Compound  Symmetry  Case  Theory  Remark  Result
ZnHf₅  P4/mmm, No. 123  -  r²SCAN+D3(BJ)  -  D(E) averaged from about 0.2 eV below to about 0.2 eV above E_F 1.065 states/eV per atom
Mo₅WTa₆  Immm, No. 71  (001)-oriented surface, 6.8 Å slab  r²SCAN  -  D(E) averaged from about 0.2 eV below to about 0.2 eV above E_F 1.032 states/eV per atom
Nb₂CSe₂  R-3m, No. 166  freestanding sheet, 3 layers thick  LDA  -  D(E) averaged from about 0.2 eV below to about 0.2 eV above E_F 0.238 states/eV per atom
ThBrCl  P21/m  sheet, 2 layers  r²SCAN+D3(BJ)  -  D(E) averaged from about 0.2 eV below to about 0.2 eV above E_F 0.439 states/eV per atom
CuAgLa  -  thin (110)-oriented layer, around 8 Å in thickness, indices relative to the ordered structure's axes  BEEF-vdW  -  D(E) averaged from about 0.2 eV below to about 0.2 eV above E_F 0.833 states/eV per atom
BiMgCa  -  thin (100)-oriented layer, around 9 Å in thickness, indices relative to the ordered structure's axes  r²SCAN  -  D(E) averaged from about 0.2 eV below to about 0.2 eV above E_F 0.314 states/eV per atom
BaIn2Ga  Amm2  (010) surface, 5.0 Å film  r²SCAN  -  D(E) averaged from about 0.2 eV below to about 0.2 eV above E_F 0.565 states/eV per atom
Sn₃Pd₄Mg₂  -  thin (001)-oriented layer, thickness ≈ 9 Å, indexed as {0001} in the underlying hexagonal cell, Ga substituted for the outermost Sn  PBEsol  -  D(E) averaged from about 0.2 eV below to about 0.2 eV above E_F 0.477 states/eV per atom
Fe₂CaSiP  -  thin (100)-oriented layer, thickness ≈ 8 Å  vdW-DF-cx  -  D(E) averaged from about 0.2 eV below to about 0.2 eV above E_F 0.773 states/eV per atom; spin polarization around the Fermi energy -34.48 %; maximum atom-resolved spin moment 1.645 Bohr magnetons
AlCu₄Sc₅  -  thin (101)-oriented layer, approx. thickness: 13 Å, orientation: {510} (parent cubic basis), substitution: Pd for outermost Cu  GAM  -  D(E) averaged from about 0.2 eV below to about 0.2 eV above E_F 0.931 states/eV per atom; spin polarization around the Fermi energy 4.16 %; maximum atom-resolved spin moment 0.185 Bohr magnetons
Au₅Pd₇  C2/m, No. 12  (100)-oriented surface, 6.4 Å slab  GAM  doubtful: the average over energy may be far from the value at the Fermi level itself, and can even change the other way  D(E) averaged from about 0.2 eV below to about 0.2 eV above E_F 1.290 states/eV per atom
Nb₃CN₂  P2₁, No. 4  (010)-oriented surface, 15.6 Å slab  r²SCAN+D3(BJ)  -  D(E) averaged from about 0.2 eV below to about 0.2 eV above E_F 0.352 states/eV per atom
MoV  Pmmn, No. 59  -  r²SCAN  -  D(E) averaged from about 0.2 eV below to about 0.2 eV above E_F 0.801 states/eV per atom
PtNbSi  Pnma, No. 62  (001)-oriented surface, 7.4 Å slab  LDA  -  D(E) averaged from about 0.2 eV below to about 0.2 eV above E_F 0.794 states/eV per atom
MoZrPdSe₆  Cm, No. 8  freestanding sheet, thickness 1 layer  rVV10  -  D(E) averaged from about 0.2 eV below to about 0.2 eV above E_F 0.299 states/eV per atom
U₂PN₂  P-3m1, No. 164  (11-20)-oriented surface, 3.7 Å slab  PBEsol  -  D(E) averaged from about 0.2 eV below to about 0.2 eV above E_F 2.137 states/eV per atom; spin polarization around the Fermi energy 95.32 %